Simulation summary

Crystal; Case; Functional; Shortest distance from the molecule's Al to the surface's W [Å]; Height of the precursor's Al above the undisturbed layer's top heavy atom [Å]
clean (110) facet of W; "triisobutylaluminium adsorbed on a full inhibitor layer of (dimethylamino)trimethylsilane (bound by SiMe3(NMe2) → SiC5H14N* + ½ H2; 2.0 per nm²), less one molecule per cell,, 1.48 nm² supercell"; r²SCAN+rVV10; 2.75; -2.5